r2SCAN+rVV10//rev-vdW-DF2 gives H2_ads → 2 H_ads on Mo(110) (preadsorbed Cp, 1.7 nm⁻²) (1.75 nm² cell) (remark: the same calculation in rev-vdW-DF2 missed its lab check on clean surfaces' barriers; the clean surface's cell may differ in width) a transition-state destabilisation relative to the clean surface, both energies referenced to the gas (positive = less stable) of 0.05 eV.

RPBE//rev-vdW-DF2 predicts that the reaction NO* → N* + O* on Ir(111) precovered with 9.7 O per nm² (1.03 nm² cell) (remark: the barrier may be too high, as the path starts above the reactants' lowest state; the layer rearranges into a higher form than its reference, and a lower one may exist; the search may have missed a lower arrangement of the layer) has a transition-state destabilisation relative to the clean surface, both energies referenced to the gas (positive = less stable) of 1.87 eV.

optB88-vdW//rev-vdW-DF2 gives the reaction Rh(acac)(CO)2* → Rh(acac)(CO)* + CO* on Rh(111) precovered with 10.2 Si per nm² (1.57 nm² cell, acac: acetylacetonate) (remark: the same calculation in rev-vdW-DF2 missed its lab check on clean surfaces' barriers; it binds differently on the clean surface) a transition-state destabilisation relative to the clean surface, both energies referenced to the gas (positive = less stable) of 0.79 eV.

rev-vdW-DF2 predicts that the reaction Cu(acac)2* → Cu(acac)* + acac* on Al-terminated θ-CuAl2(001) precovered with 5.5 C2H5 per nm² (1.83 nm² cell, acac: acetylacetonate) (remark: this method missed its lab check on clean surfaces' barriers; the surface itself rearranges; the layer rearranges into a higher form than its reference, and a lower one may exist; getting through the layer probably has a higher barrier; it binds differently on the clean surface; the clean surface's value is doubtful) has a transition-state destabilisation relative to the clean surface, both energies referenced to the gas (positive = less stable) of 3.40 eV.

optB88-vdW//rev-vdW-DF2 gives *Ni(CO)4 → *Ni(CO)3 + *CO on NiSi(111) (Ni/Si-terminated, Si precoverage 2.6 nm⁻²) (1.16 nm² cell) (remark: the same calculation in rev-vdW-DF2 missed its lab check on clean surfaces' barriers; only an estimate, as no saddle converged; it binds differently on the clean surface; the clean surface's value is doubtful) a transition-state destabilisation relative to the clean surface, both energies referenced to the gas (positive = less stable) of 1.06 eV.

optB88-vdW//rev-vdW-DF2 predicts that the reaction Ru(CH2CHCHCH2)(PhEt)* → Ru(CH2CHCHCH2)* + PhEt* on Ru(0001) precovered with 3.8 NH per nm² (1.59 nm² cell, PhEt: ethylbenzene) (remark: the same calculation in rev-vdW-DF2 missed its lab check on clean surfaces' barriers; the clean surface was searched harder than the layer; the top lies below the separated reactants or products) has a transition-state destabilisation relative to the clean surface, both energies referenced to the gas (positive = less stable) of 1.08 eV.

r2SCAN+rVV10//rev-vdW-DF2 predicts that the reaction NiCl* → Ni* + Cl* on Al/Ni-terminated NiAl(110) precovered with 6.4 CH per nm² (0.94 nm² cell) (remark: the same calculation in rev-vdW-DF2 missed its lab check on clean surfaces' barriers; the layer has a lower arrangement that the search missed; counts from the reactant's rearranged layer) has a transition-state destabilisation relative to the clean surface, both energies referenced to the gas (positive = less stable) of -0.37 eV.

RPBE//rev-vdW-DF2 predicts that the reaction Si2H6* → SiH3SiH2* + H* on Si-terminated tetragonal MoSi2(112) precovered with 4.0 N(CH3)2 per nm² (1.24 nm² cell) (remark: the barrier may be too high, as the path starts above the reactants' lowest state; the saddle is mainly another motion than the bond's breaking; it binds differently on the clean surface) has a transition-state destabilisation relative to the clean surface, both energies referenced to the gas (positive = less stable) of 1.56 eV.